the Ti-Co-Zn compound Ti2Co3Zn2 in R-3m, rhombohedral was studied in r2SCAN meta-GGA, where its titanium 3d density of states at the Fermi energy per eV per titanium atom equals 0.50, its cobalt 3d density of states at the Fermi energy per eV per cobalt atom equals 0.60 and its zinc 3d density of states at the Fermi energy per eV per zinc atom equals 0.018. the W-Mo-Cr compound WMo2Cr in P4/mmm, tetragonal was studied in r2SCAN meta-GGA, where its tungsten 5d density of states at the Fermi energy per eV per tungsten atom equals 0.29, its molybdenum 4d density of states at the Fermi energy per eV per molybdenum atom equals 0.42 and its chromium 3d density of states at the Fermi energy per eV per chromium atom equals 0.47. the scandium niobium carbide Sc2Nb2C3 in C2/m, monoclinic was studied in r2SCAN meta-GGA, where its scandium 3d density of states at the Fermi energy per eV per scandium atom equals 0.56, its niobium 4d density of states at the Fermi energy per eV per niobium atom equals 0.77 and its carbon 2p density of states at the Fermi energy per eV per carbon atom equals 0.13. Within r2SCAN meta-GGA, the Hf-Rh-Ir compound Hf2RhIr in Pmmn, orthorhombic is found to have a hafnium 5d density of states at the Fermi energy per eV per hafnium atom of 0.67, a rhodium 4d density of states at the Fermi energy per eV per rhodium atom of 0.53 and an iridium 5d density of states at the Fermi energy per eV per iridium atom of 0.37. the strontium silver arsenide Sr2AgAs2 in C2/m, monoclinic was studied in r2SCAN+rVV10, where its strontium 4d density of states at the Fermi energy per eV per strontium atom equals 0.006, its silver 4d density of states at the Fermi energy per eV per silver atom equals 0.004, its arsenic 4s density of states at the Fermi energy per eV per arsenic atom equals 0.005 and its arsenic 4p density of states at the Fermi energy per eV per arsenic atom equals 0.016. the titanium germanide Ti2Ge in P-62m, hexagonal was studied in r2SCAN meta-GGA, where its titanium 3d density of states at the Fermi energy per eV per titanium atom equals 0.74, its germanium 4s density of states at the Fermi energy per eV per germanium atom equals 0.007 and its germanium 4p density of states at the Fermi energy per eV per germanium atom equals 0.071. Within r2SCAN meta-GGA, Y3Ni2B2N3 in I4/mmm, tetragonal is found to have an yttrium 4d density of states at the Fermi energy per eV per yttrium atom of 0.27, a nickel 3d density of states at the Fermi energy per eV per nickel atom of 0.41, a boron 2p density of states at the Fermi energy per eV per boron atom of 0.24 and a nitrogen 2p density of states at the Fermi energy per eV per nitrogen atom of 0.075. Zr2As in I4/mmm was studied in r2SCAN meta-GGA, where its zirconium 4d density of states at the Fermi energy per eV per zirconium atom equals 0.75, its arsenic 4s density of states at the Fermi energy per eV per arsenic atom equals 0.012 and its arsenic 4p density of states at the Fermi energy per eV per arsenic atom equals 0.10. the Ca-Mg-Pd compound CaMgPd2 in P4/mmm, tetragonal was studied in r2SCAN meta-GGA, where its calcium 3d density of states at the Fermi energy per eV per calcium atom equals 0.23 and its palladium 4d density of states at the Fermi energy per eV per palladium atom equals 0.13. the Mn-Ag-Au compound Mn2AgAu6 in C2/m, monoclinic was studied in r2SCAN meta-GGA, where its manganese 3d density of states at the Fermi energy per eV per manganese atom equals 0.29, its silver 4d density of states at the Fermi energy per eV per silver atom equals 0.048 and its gold 5d density of states at the Fermi energy per eV per gold atom equals 0.067. the manganese gallium germanide Mn6GaGe in P-6m2, hexagonal was studied in r2SCAN meta-GGA, where its manganese 3d density of states at the Fermi energy per eV per manganese atom equals 0.68, its gallium 4s density of states at the Fermi energy per eV per gallium atom equals 0.019, its gallium 4p density of states at the Fermi energy per eV per gallium atom equals 0.25, its germanium 4s density of states at the Fermi energy per eV per germanium atom equals 0.024 and its germanium 4p density of states at the Fermi energy per eV per germanium atom equals 0.20. AgGa3(BO3)4 in R32, rhombohedral was studied in r2SCAN meta-GGA, where its silver 4d density of states at the Fermi energy per eV per silver atom equals 0.45, its gallium 4s density of states at the Fermi energy per eV per gallium atom equals 0.002, its gallium 4p density of states at the Fermi energy per eV per gallium atom equals 0.004, its boron 2p density of states at the Fermi energy per eV per boron atom equals 0.003 and its oxygen 2p density of states at the Fermi energy per eV per oxygen atom equals 0.14.